DFT results

GGA-PBEsol run on (10-10) GaRhLa surface in P-62m, 12.3 Å thick layer finished: DOS within ~0.2 eV of E_F = 0.773 states/eV per atom
HSE run on Y3Pt2Ni, (110) film, about 12 Å thick ({110} on the underlying cubic axes), with Au for the outermost Pt (remark: doubtful) finished: DOS within ~0.2 eV of E_F = 0.464 states/eV per atom
PBEsol+SOC run on Cu2NiIr in P4mm finished: DOS within ~0.2 eV of E_F = 0.994 states/eV per atom
r2SCAN+rVV10+SOC run on (0001) Sn4AuPt2 surface in R-3m, 9.2 Å thick layer finished: DOS within ~0.2 eV of E_F = 0.593 states/eV per atom
BLYP run on (110) In2Ag2Au7 surface in C2/m, 6.2 Å thick layer (remark: doubtful: the cells may differ in a second way, such as a distortion that only some of them made, so their differences needn't come from the stated change) finished: DOS within ~0.2 eV of E_F = 0.343 states/eV per atom
r2SCAN+SOC run on (110) Rh2HfLa surface in P4/mmm, 4.6 Å thick layer (remark: doubtful) finished: DOS within ~0.2 eV of E_F = 0.644 states/eV per atom
GGA-PBEsol run on PbZnYb, (10-10) thin film, thickness ≈ 8 Å, Cd substituted for the outermost Zn (remark: doubtful) finished: DOS within ~0.2 eV of E_F = 2.521 states/eV per atom
TM run on Mg2YAu2 in I4/mmm, (100) surface, 8.1 Å film (remark: doubtful) finished: DOS within ~0.2 eV of E_F = 0.552 states/eV per atom
r²SCAN run on HfZr2Zn3 in P4/mmm, (101) surface, 12.4 Å film finished: DOS within ~0.2 eV of E_F = 0.771 states/eV per atom
MGGAC run on TaPt in P4/mmm, (101) surface, 9.2 Å film finished: DOS within ~0.2 eV of E_F = 0.750 states/eV per atom
r2SCAN+rVV10 run on SrPdAgSi2 in I-4m2, (100) surface, 6.5 Å film finished: DOS within ~0.2 eV of E_F = 0.587 states/eV per atom
r²SCAN run on (001) marcasite-type ruthenium dinitride surface, 4.0 Å thick layer finished: DOS within ~0.2 eV of E_F = 0.476 states/eV per atom
MS1 run on TiNiAs in Pnma, (100) surface, 12.3 Å film finished: DOS within ~0.2 eV of E_F = 0.647 states/eV per atom
HSE run on Pt3B2 in R-3c finished: DOS within ~0.2 eV of E_F = 0.105 states/eV per atom
HSE run on Ir3Sn4, (10-11) film, about 7 Å thick, with Ge for the outermost Sn (remark: doubtful) finished: DOS within ~0.2 eV of E_F = 0.385 states/eV per atom
GGA-PBEsol run on (110) Nb4Ti surface in C2/m, 13.0 Å thick layer finished: DOS within ~0.2 eV of E_F = 1.510 states/eV per atom